RuCl2(CO)3 + SiH3N(CH3)2 → Ru(N(CH3)2)Cl(CO)3 + SiH3Cl (ligand exchange, gas phase) | ωB97X-D3(BJ) | R_Ru–Cl (reacting bond in reactant 1) 2.31 Å | Mayer bond order (MBO) of the reactive Ru–Cl bond in the first reactant 0.95 | Hirshfeld charge of Ru in the first reactant 0.39 e | second reactant's reacting Si–N bond length 1.72 Å | Mayer bond index for the Si-N bond that reacts in the second reactant 1.11 | q<sub>Hirshfeld</sub>(Si) in reactant 2 0.34 e
post-abstraction complex for RuCl4 + CH3 → RuCl3 + CH3Cl (gas phase), doublet | ωB97X-D3(BJ) | Ru–Cl separation for the bond that undergoes scission in the reaction 2.45 Å | Ru-Cl MBO (bond broken on reaction) 0.46 | d(C–Cl) for the bond formed by the reaction 1.79 Å | Mayer bond order of the C–Cl bond formed in the reaction 0.89
homogeneous gas reaction in which RuOF<sub>4</sub> and SiCl<sub>4</sub> swap ligands to yield RuOClF<sub>3</sub> and SiCl<sub>3</sub>F | ωB97X-D3(BJ) | length of the newly formed Ru–Cl bond in the first product 2.20 Å | Ru-Cl Mayer BO (bond formed, product 1) 1.06 | Ru Hirshfeld charge (first product) 0.91 e | Si-F bond length in the second product (bond formed by the reaction) 1.58 Å | BO_Mayer(Si–F) of the new bond in product 2 1.18 | Hirshfeld (stockholder) charge on the second product's Si atom 0.42 e